LDA (VWN) predicts that TiAg2 in P4/nmm has a density of states within about 0.2 eV of the Fermi level of 0.557 states/eV per atom.
AM05 predicts that rhombohedral Al4InP4As in R3m has a calculated smallest direct gap of 2.057 eV.
DFT-PBEsol gives tetragonal Cu4NiCo in P4/mmm a net moment of 0.3 μB/atom.
DFT-r2SCAN gives orthorhombic Hg4CdSe3Te2 in Imm2 ((001)-plane biaxial strain: -0.8%) a lowest optical phonon at the zone centre (negative if imaginary) of 11.86 cm⁻¹.